Simulation summary

- beta-B₆O: r²SCAN gap slope with pressure 11.0 meV/GPa, theoretical gap slope with log volume -2.56 eV, theoretical least direct gap slope with log volume -2.46 eV, hydrostatic bulk modulus 234 GPa; vs measured: B6O (R-3m): bulk modulus 221 GPa (ceramic, 298 K, with <1% B2O3, extrapolated to zero porosity)
- C₁₂H₉ClN₂O [P1̄]: r2SCAN+rVV10 mean Bader basin volume (C) 9.9 Å³, mean Bader basin volume (H) 5.9 Å³, mean Bader basin volume (O) 17.0 Å³, mean Bader basin volume (N) 14.0 Å³, mean Bader basin volume (Cl) 31.7 Å³